Simulation summary

## AgPtO₂ in P2/m, #10
r2SCAN results
modulus of rigidity: 37 GPa
tensile modulus: 101 GPa